Simulation summary

When a (100)-oriented RhVAs surface (space group Pnma) (d_slab = 6.0 Å) is calculated with PBEsol+DMFT, the maximum long-time d-shell magnetic moment in the paramagnetic phase is 0.322 μ_B, the largest equal-time local magnetic moment of any d shell is 1.851 μ_B and the quasiparticle mass enhancement factor m*/m_b is 1.255. When Fe replacing Ni (Fe_Ni) in Al5NiIrRu3 (space group P4mm) (1 in every 4 substituted) is calculated with r2SCAN meta-GGA, the near-Fermi-level density of states (DOS, window half-width ≈ 0.4 eV) is 0.441 states/eV per atom and the DOS spin polarization near E_F is -2.50 %. We ran GW (G0W0@r²SCAN) on β-V2Mg2O7 and found that its calculated largest spacing between adjacent energy levels near the Fermi level is 4.974 eV and its calculated energy separation between the highest filled and lowest empty states is 4.974 eV. When ZrAg3KSeS3 (space group R3m) is calculated with r2SCAN meta-GGA, the hole conductivity effective mass (directional harmonic mean) is 1.084 m0, the Voigt–Reuss–Hill shear modulus is 10.78 GPa, the Young's modulus (Voigt–Reuss–Hill average) is 28.61 GPa, the Poisson's ratio ν_H in the Hill approximation is 0.327, the polycrystalline longitudinal sound velocity is 3.128 km s⁻¹ and the shear sound speed (polycrystalline) is 1.587 km s⁻¹. When NbTaHf (space group Cm) is calculated with OFR2, the near-Fermi-level density of states (DOS, window half-width ≈ 0.4 eV) is 1.269 states/eV per atom. We ran GGA-PBEsol on Sc5Sb2P2Se (space group C2/m) and found that its near-Fermi-level density of states (DOS, window half-width ≈ 0.4 eV) is 0.273 states/eV per atom and its Sc5Sb4Se–Sc5P4Se mixing energy (I4/m endmembers as reference) is 47.33 meV atom⁻¹. When Cu replacing Au (Cu_Au) (site 1 of 3) in AgAu5Pd2 (space group Pbam) (1 in every 20 substituted) is calculated with r2SCAN meta-GGA, the length of lattice vector a is 5.733 angstrom, the cell parameter along the b axis is 11.46 angstrom, the lattice parameter c is 4.045 angstrom, the mean distance between the dopant and its 12 nearest neighbours is 2.821 angstrom and the change in average atomic volume is -0.943 %. We ran HSE06 hybrid DFT on a (110)-oriented VMgO3 surface (space group Cmcm) (d_slab = 18.6 Å) and found that its net magnetic moment μ is 0.20 μ_B/atom.